DFT results

adsorbed CH3NH2 on the Al-terminated ZrAl3(110) slab in the D0₂₃ structure by rev-vdW-DF2 -> shortest adsorbate-to-substrate N–Al bond distance 2.07 Å, d(C–H) in the adsorbate 1.10 Å, d(C–N) in the adsorbate 1.49 Å, d(N–H) in the adsorbate 1.03 Å